Computed values

Compound  Symmetry  Case  Theory  Remark  Result
rubidium tantalum oxide Rb₈Ta₆O₁₉  I4/m, no. 87  -  r2SCAN  -  magnetic moment 0.00 μB per atom
Ag₄CdSi₂Te₇  C2, no. 5  -  r2SCAN  -  volume 31.0 Å³ per atom
intermetallic OsInGa₂  P-42₁m, no. 113  temperature: 300, bands: hse06, carriers: holes, doping: 19  strained cells' stresses (r²SCAN+rVV10)  -  longitudinal modulus, as AMSET was given it 226 GPa
MgMo₂N₄H₂  P-3m1, no. 164  -  r²SCAN+rVV10  -  volume 8.7 Å³ per atom
calcite LuBO3  R-3c  -  r2SCAN  -  static dielectric constant 11.8
neodymium nickel tantalum oxide Nd₃Ni₂TaO₉  P2₁/c, no. 14  -  Boltzmann equation in r²SCAN+U  without scattering by spins  mean lattice thermal conductivity in r2SCAN+U at 300 K 3.20 W/(m K)
lanthanum chromate(V)  I4₁/amd, no. 141  -  r²SCAN+U  -  bulk modulus 114 GPa
hafnium telluride HfTe  P-6m2, no. 187  -  PBEsol  -  bulk modulus 112 GPa
copper cadmium platinum oxide CuCdPtO₄  P2/m, no. 10  -  r²SCAN+rVV10  -  shear modulus 41 GPa; Young's modulus 111 GPa
Lu4C3  I-43d  -  r2SCAN  -  volume 15.8 Å³ per atom
(NO)(B2F7)  P21  (111) surface  r²SCAN+rVV10  may be polar  surface energy 0.22 J/m²
thorium tin oxide Th₅SnO₁₂  Pca2₁, no. 29  -  HSE06  -  calculated least direct gap 4.28 eV; density 9.61 g/cm³; energy above competing phases 18 meV/atom